Computed values

formula, symmetry, theory, formation enthalpy [eV atom⁻¹], measured
Mg2GeSe4, No. 121, r2SCAN+rVV10, -0.93, -
FeIr5, No. 65, r²SCAN, -0.06, -
ZnAlON, No. 24, r2SCANh, -1.71, -
ordered HgAs1.5P0.5, No. 7, r²SCAN, 0.03, -
Cs2Hg3NiO6, No. 148, r2SCAN+U, -0.84, -
L12 Cu3Zn, -, r²SCAN, -0.08, Cu3Zn (phase not stated): formation enthalpy -30.1 kJ/mol (298 K)
AsTe2, No. 5, r2SCAN+rVV10, 0.02, -
Mg2BeB2C, No. 187, r²SCAN, -0.05, -
Cd3Sn, R-3m, r²SCAN, 0.09, -
Hf(CN2)2, Pbcn, r²SCAN, -0.63, -
Sb2TeS2, No. 166, r2SCAN+rVV10, -0.15, -
CdIn, No. 123, r2SCAN+rVV10, 0.04, -
zinc metaborate, No. 82, r²SCAN, -2.32, -
Ni3MnO4, No. 65, r2SCAN+U, -1.41, -
Nb2Mo3Ge3, No. 87, r²SCAN, -0.31, -
vanadium pentoxide, No. 12, r2SCAN+U+rVV10, -2.23, V2O5 (Pmmn): formation enthalpy -1600 kJ/mol (298 K)
ScNb4C4N, No. 156, r²SCAN, -0.87, -
Be5Te4Se, I-4m2, r2SCAN+rVV10, -0.53, -
ZrTiIr4Zn2, P4/mmm, r²SCAN, -0.76, -
MgIn3SnP5, No. 4, r2SCAN+rVV10, -0.37, -
CdSbAs, No. 33, r²SCAN, -0.09, -
Rb6MnInO6, No. 4, r2SCANh, -1.56, -
HfTa9Nb2C6, No. 157, r²SCAN, -0.68, -
MoGeAs, Cm, HSE, -0.22, -
delafossite copper gallium oxide, -, r2SCAN+U+rVV10, -1.61, -
ScNbN2, No. 141, r²SCAN, -1.73, -
antimony(III) oxyfluoride, No. 14, r2SCAN+D4, -1.93, -
KCuIn2O4, No. 164, r2SCAN+U, -1.65, -
Pb4O7, No. 227, r²SCAN, -0.93, -
InAl2BiSb2, No. 156, r2SCAN+rVV10, -0.13, -
NaInSn3Ge2, No. 5, r²SCAN, -0.06, -
c-Zr3N4, I-43d, HSE, -1.63, -